Within DFT-r2SCAN, the KSbO3-type Bi3O11Ru3(111) surface is found to have a specific surface energy of 1.07 J/m^2. Within DFT-r2SCAN, the Ni25Si9(10-13) surface in P-3 (spin-paired calculation) is found to have a specific surface energy of 2.31 J/m^2. the CuSi2Ti2Zn(103) surface in Pmn2_1 was studied in DFT-r2SCAN, where its specific surface energy equals 1.77 J/m^2. Within DFT-r2SCAN, the (10-1) surface of KGd(CO3)2 in C2/c (remark: perhaps lowered by a distortion) is found to have a specific surface energy of 0.53 J/m^2. The (110) surface of Ta35WN18 in P1 was studied in DFT-r2SCAN, where its specific surface energy equals 3.03 J/m^2. Within DFT-r2SCAN, the O5Pr2S2Ti2(001) surface in I4/mmm is found to have a specific surface energy of 0.33 J/m^2. Within DFT-r2SCAN, the Au4Pd5Sn(201) surface in P4/m is found to have a specific surface energy of 1.35 J/m^2. Within DFT-r2SCAN, the Fe3Pd12Ru(110) surface in P4/mmm is found to have a specific surface energy of 1.86 J/m^2. Within DFT-r2SCAN, the CuLiSe4Y2(010) surface in P2_1/c is found to have a specific surface energy of 0.42 J/m^2. Within r2SCAN+U, the (11-1) surface of Cr2P4O13 in P21/c is found to have a specific surface energy of 0.83 J/m^2. The (102) surface of CsLa3SnTe3 in P21/m was studied in r2SCAN+rVV10, where its specific surface energy equals 0.54 J/m^2. Within DFT-r2SCAN, the AgSnYb(0001) surface in P-6m2 is found to have a specific surface energy of 1.09 J/m^2. the Ba4GeTe2(301) surface in I-42d was studied in r2SCAN+rVV10, where its specific surface energy equals 0.62 J/m^2. the Ga3STe2(133) surface in Cm was studied in r2SCAN+rVV10 (remark: may be polar), where its specific surface energy equals 0.48 J/m^2. Within DFT-r2SCAN, the (100) surface of Zr3MoN4 in Pm-3m is found to have a specific surface energy of 1.52 J/m^2. The (10-2) surface of CuV2O6 in P21/c was studied in DFT-r2SCAN, where its specific surface energy equals 0.60 J/m^2. the AgF5Sn(110) surface in C2/c was studied in DFT-r2SCAN, where its specific surface energy equals 0.30 J/m^2. the C4Mo2SiTi3(10-13) surface in P6_3/mmc was studied in DFT-r2SCAN, where its specific surface energy equals 2.32 J/m^2. A (100) slab of sanbornite (BaO5Si2) was studied in DFT-r2SCAN, where its specific surface energy equals 0.53 J/m^2. the As4CdMg(010) surface in F222 was studied in DFT-r2SCAN (remark: may be polar), where its specific surface energy equals 0.89 J/m^2. Within DFT-r2SCAN, the B6Cr5(111) surface in Cmmm is found to have a specific surface energy of 2.66 J/m^2. the G-phase Pd16Si7Zr6(210) surface was studied in DFT-r2SCAN, where its specific surface energy equals 1.77 J/m^2. Within DFT-r2SCAN, the FeSn4(100) surface in P4/mmm is found to have a specific surface energy of 0.55 J/m^2. Within r2SCAN+rVV10, the (001) surface of Tl2CN2 in I4/mmm is found to have a specific surface energy of 0.28 J/m^2.